DFT-LDA predicts that the neutral nitrogen vacancy (site 4 of 4) in monoclinic Ge1 N4 Si2 [P2₁/m, No. 11] (28-atom cell, from the pure elements) has a ΔE_f of 5.74 eV.
Experimentally, BN (cubic, F-43m) has an electron affinity of -0.3 eV. MS2 gives the (110) surface plane of cubic BN (3.8 Å film) a conduction band minimum below the vacuum level of 5.49 eV.
DFT (PBEsol) gives tetragonal Se2 Te1 [P4₃2₁2, No. 96] a theoretical widest gap in the density of states around E_F of 0.472 eV and a theoretical energy gap between occupied and unoccupied states of 0.472 eV.
DFT (PBEsol) predicts that orthorhombic Ge1 Ni1 Pt1 Si1 [Pmn2₁, No. 31] has a ΔH_f of -0.54 eV/atom.